First-principles data

Within r2SCAN molecular dynamics, one impact of a neutral 5 eV H atom on Si₀.₅Ge₀.₅(100)-p(2×2) (clean, buckled dimers) (incident along the normal, on a line that passes 0.80 Å from Ge at the top and 1.81 Å from Ge 1.5 Å below the top, slab at 0 K) (remark: not checked against measurements; the error in the total energy is over a tenth of the energy lost; one trajectory, not a mean) is found to have a kinetic energy of the scattered H of 4.65 eV and a reflected H energy as a percentage of its incident energy of 92.9 %.